Calculated properties

Crystal & Space group & Case & Method & Remark & Result \\
\hline
orthorhombic Se & Pmma, #51 & -1.5% (001) biaxial strain & PBE+D3(BJ) & doubtful & energy relative to the unstrained cell 3.362 meV/atom \\
trigonal Bi3Te2Se & P3m1, #156 & biaxially strained by +1% in the (0001) plane, cell otherwise fixed & PBE+D3(BJ) & - & energy relative to the unstrained cell 1.941 meV/atom; mean in-plane stress, positive in tension 0.961 GPa \\
trigonal GaIn2N2As & P3m1, #156 & +2% [0001] uniaxial strain & DFT-PBE & - & energy relative to the unstrained cell 3.170 meV/atom; uniaxial stress, positive in tension 2.847 GPa \\
orthorhombic CuAgS & Pnma, #62 & +1.5% [010] uniaxial strain & PET-OMAD-S+D3(BJ) (machine-learned potential) & doubtful: it relaxed to a cell whose proportions differ from the given one's by over 8% & energy relative to the unstrained cell 1.359 meV/atom; uniaxial stress, positive in tension 1.873 GPa \\
SbVTe4 & - & two-dimensional (2D) nanosheet, uniaxially strained in-plane by +3%, normal to a shortest lattice vector, remaining dimensions unchanged & CHGNet 0.3.0 (machine-learned potential) & doubtful: it relaxed to a cell whose proportions differ from the given one's by over 8% & energy relative to the unstrained cell 1.286 meV/atom; uniaxial stress, positive in tension 0.288 N/m \\
orthorhombic perovskite TiBaO3 & - & -1% (001) biaxial strain & optB88-vdW & - & energy relative to the unstrained cell 3.097 meV/atom; mean in-plane stress, positive in tension -3.516 GPa \\
tetragonal AlSn2 & I4/mmm, #139 & ε = -4.5% along [110], all other strain components zero & DFT-PBE & doubtful & energy relative to the unstrained cell 9.043 meV/atom \\
TiW4 & C2/m & -0.75% uniaxial strain along [010] & EAM (force field) & - & energy relative to the unstrained cell 0.984 meV/atom; uniaxial stress, positive in tension -2.571 GPa \\
MgZnO2 & R-3m & +4.5% uniaxial strain along [0001], other dimensions held & optB88-vdW & - & energy relative to the unstrained cell 19.30 meV/atom; uniaxial stress, positive in tension 13.65 GPa \\
tetragonal NbSi2C3 & I-4m2, #119 & -3% [001] uniaxial strain & PET-OMat-S (machine-learned potential) & - & energy relative to the unstrained cell 7.467 meV/atom; uniaxial stress, positive in tension -6.585 GPa \\
brookite (TiO2) & - & ε = +3% along [010], all other strain components zero & rigid-ion Morse (force field) & - & energy relative to the unstrained cell 9.822 meV/atom; uniaxial stress, positive in tension 9.521 GPa \\
rhombohedral Al3Ga2As4Sb & R3m, #160 & biaxially strained by +3.6% in the (10-10) plane, cell otherwise fixed & PET-OMat-S (machine-learned potential) & - & energy relative to the unstrained cell 26.96 meV/atom; mean in-plane stress, positive in tension 4.413 GPa \\
24R-SiC & R3m, #160 & -0.75% [11-20] uniaxial strain & PET-OMat-S (machine-learned potential) & - & energy relative to the unstrained cell 0.818 meV/atom; uniaxial stress, positive in tension -3.412 GPa \\
trigonal Al4TeSeS2 & P3m1, #156 & +1.5% (0001) biaxial strain & r2SCAN+D3(BJ) & - & energy relative to the unstrained cell 4.100 meV/atom; mean in-plane stress, positive in tension 1.772 GPa \\
Sn3ZnO4 & - & sheet, +1.5% biaxial strain in its plane & PET-MAD-S 1.6 (machine-learned potential) & - & energy relative to the unstrained cell 4.769 meV/atom; mean in-plane stress, positive in tension 1.353 N/m \\
trigonal SiGe & P3m1, #156 & ε = +3.6% along [11-20], all other strain components zero & GFN1-xTB (tight binding) & - & energy relative to the unstrained cell 11.52 meV/atom; uniaxial stress, positive in tension 4.217 GPa \\
orthorhombic Ni3PdCo2Fe2 & Pmm2, #25 & [100], [010] shear strain component = +1.5% & PET-OMat-S (machine-learned potential) & - & energy relative to the unstrained cell 1.005 meV/atom; shear stress 1.860 GPa \\
YCrO3 & Pnma & +3.6% shear strain between [100] and [001] & MACE-MPA-0 (machine-learned potential) & not the ground state & energy relative to the unstrained cell 4.558 meV/atom; shear stress 3.529 GPa \\
α-Ti & P63/mmc & -2.4% biaxial strain in the (0001) plane, other dimensions held & SevenNet-0 (machine-learned potential) & - & energy relative to the unstrained cell 13.28 meV/atom; mean in-plane stress, positive in tension -5.207 GPa \\
FeCo2Ni & Cmmm & -1% biaxial strain in the (001) plane & MACE-MPA-0 (machine-learned potential) & - & energy relative to the unstrained cell 2.308 meV/atom; mean in-plane stress, positive in tension -3.361 GPa \\
GeSi3C6 & Cm & -2.4% biaxial strain in the (010) plane & DFT-r2SCAN & doubtful & energy relative to the unstrained cell 18.45 meV/atom \\
CdI2-type HfSe2 & - & biaxially strained by +3% in the (0001) plane, cell otherwise fixed & PBE+rVV10L & - & energy relative to the unstrained cell 18.20 meV/atom; mean in-plane stress, positive in tension 3.608 GPa \\
RuCoNi2Al4 & R-3m & +1.6% biaxial strain in the (0001) plane, other dimensions held & PET-OMat-S (machine-learned potential) & - & energy relative to the unstrained cell 7.749 meV/atom; mean in-plane stress, positive in tension 6.045 GPa \\
rhombohedral NiFe5 & R-3m, #166 & +1.6% (11-20) biaxial strain & MACE-MPA-0 (machine-learned potential) & - & energy relative to the unstrained cell -0.439 meV/atom; mean in-plane stress, positive in tension -0.514 GPa \\